Simulation summary

1. single Cu adatom on a freestanding 1T-SnS2 monolayer: r2SCAN+rVV10 (remark: not checked against measurements) binding energy of the free neutral atom to the sheet (positive if bound) 3.21 eV
2. substitutional Sn at the Ni site 0.3 Å below the Ni/Si-terminated NiSi(111) surface, axes b < a < c, Sn relaxes off the site: r2SCAN+rVV10 on rescaled rev-vdW-DF2 geometries (remark: the same calculation in rev-vdW-DF2 missed its lab check on pure metals; metastable, as the impurity lies lower away from the site) substitution energy (Sn taken from solid α-Sn, Ni returned to ferromagnetic solid Ni) 0.84 eV
3. gas-phase reaction NiCp(allyl) → NiCp + allyl: a collision-limit estimate on r2SCAN-D4//PBE0-D3(BJ) (remark: not checked against measurements) upper bound on log10(k∞/s⁻¹) at 200 °C -17.9, upper bound on log10(k∞/s⁻¹) at 300 °C -11.2, upper bound on log10(k∞/s⁻¹) at 400 °C -6.6
4. 4H-silicon carbide, Pt atom occupying a Si lattice site, 4H polytype, hexagonal (h) Si site, charge +2, no free-carrier scattering, averaged over directions: PBEsol (partly with r2SCAN force constants) + T-matrix and Boltzmann transport (remark: the same calculation in r2SCAN missed its lab check on dopants that give free carriers; the defect's scattering is probably a little low; rough, as it's largely extrapolated to long waves; from a small supercell, whose images affect the defect strongly) κL at 300 K with 1 × 10²¹ defects/cm³ 34.1 W/m-K
5. sinoite (disilicon dinitride oxide), H interstitial defect adjacent to an O antisite on the N site, charge +1, spin 1/2, about C1 symmetry, nucleus: H with 2 O at 2.34 to 2.42 Å and 2 N at 2.52 to 2.53 Å, part of the defect and with the most spin: r2SCAN on HSE06 geometries (remark: this charge is never the stable one) isotropic hyperfine constant a of the ¹H nucleus 1410 MHz, T(¹H) (A∥ = A_iso + 2T) 1.05 MHz, integrated spin magnetization in the atom's Voronoi volume 0.834 electrons
6. freestanding ZrO2 membrane with (-111) faces and 6 cation layers, derived from the monoclinic P21/c polymorph, bare, doped with 2 N for O and 1 O vacancy per 44 Å² cell, dopants in the middle layers: r2SCAN+rVV10 (remark: not checked against measurements) dopant solution energy referenced to NH3 (taken up) and H2O (released) 3.262 eV per N, magnitude of the doping-induced change in the vacuum-level step 0.24 eV
7. one Ar atom on free-standing graphene with a ten-atom hole (two fused rings) whose 8 rim atoms each carry one H, at the transition state for passing through: r2SCAN+rVV10 distance to the membrane center plane 0.00 Å, in-plane distance from the defect centre 0.00 Å, Bader effective charge of Ar 0.00 e, minimum guest-to-sheet argon–hydrogen distance r_min 2.50 Å, minimum guest-to-sheet argon–carbon distance r_min 3.29 Å, pore expansion (mean in-plane displacement of the nearest atoms away from the guest) 0.09 Å
8. Si–N bond cleavage by F⁻ in the silicon nitride cluster model Si(NH2)2F-NHSiH3 in aqueous solution, 6 further explicit waters, etchant at 1 mol/L, associative path: r2SCAN-D4/SMD//B3LYP-D4 (remark: this method missed its lab check; probably overstates the barrier, as another protonated group would leave first; ωB97M-V's Si-N barriers are far below those from measured etch rates) activation free energy at 25 °C (largest rise from the reactants or any earlier minimum) 56.7 kJ/mol, log10 of the per-bond transition state theory rate in s⁻¹ at 25 °C in 1 M etchant 2.9